DFT results

We ran HSE06+D3 on Sc4SeSTe4 in Pm, monoclinic and found that its calculated band gap is 1.28 eV. We ran PET-MAD-S 1.6 (machine-learned potential) on SnCdPb2Te4 in Cmmm, orthorhombic and found that its lowest optical phonon at the zone centre (negative if imaginary) is -25.93 cm⁻¹.